r2SCAN-D4//ωB97X-D3(BJ) gives InF⁺ formation from gas-phase InFI (e⁻ + InFI → InF⁺ + I + 2e⁻) (remark: not checked against measurements) a thermochemical reaction threshold ΔE(0 K) of 10.82 eV.
optB88-vdW//rev-vdW-DF2 predicts that the reaction Al(CH3CH(CH2)CH3)(Me-amd)* → Al(Me-amd)* + CH3CH(CH2)CH3* on Al-terminated RuAl(100) (Me-amd: N,N'-dimethylacetamidinate) (remark: this method puts whole depositions too far uphill) has a reaction energy relative to isolated adsorbed species, without coadsorbate interactions of 0.37 eV.
TASK on r2SCAN geometries predicts that crystalline InAs (F-43m) containing 6.25 Be_In impurities per hundred In sites (1.1×10²¹ cm⁻³) (ordered neutral dopants, r2SCAN+rVV10 lattice parameters of the pristine host, spin-orbit coupling neglected) (remark: the same calculation in HSE06 missed its lab check) has a calculated doping-induced band gap change between the host-like band edges of 0.065 eV.
LAK on r2SCAN geometries gives an In atom (bonded to 5 O; 3.78 Å from the defect) at an O vacancy (charge 0; the missing O was bonded to 2 In and 2 Zn; nearest metals Zn at 1.6 Å, In at 1.7 Å, In at 2.4 Å, Zn at 2.4 Å and Zn at 3.7 Å) in amorphous In-Ga-Zn oxide (In:Ga:Zn = 2:1:3) (remark: such values missed their lab check, which had only other elements; a learned potential made the glass) an indium-115 quadrupolar coupling C_Q of -266 MHz.